| Compound | Theory | Remark | Activation energy (Ea) relative to the adsorbed reactant state [eV] |
|---|---|---|---|
| CHCHO* fragmentation step giving HCO* + CH* on an Ru(10-15) slab | optB88-vdW//rev-vdW-DF2 | the same calculation in rev-vdW-DF2 missed its lab check | 0.81 |